According to ωB97M-V//ωB97X-D3(BJ), gaseous TaEtCl3 (name: trichloro(ethyl)tantalum) (remark: not checked against measurements; a ground state's spin is unsure) has an adiabatic electron affinity (AEA) of 1.44 eV and a vertical detachment energy (VDE) of the anion of 1.83 eV.
At the B2GP-PLYP-D3(BJ)//ωB97X-D3(BJ) level, gaseous HCOOMe (name: methyl formate) (remark: not checked against measurements; the ion is at best metastable) shows an adiabatic electron affinity (anion is a weakly bound complex of fragments) of -0.12 eV and an anion VDE (anion is a weakly bound complex of fragments) of 4.05 eV.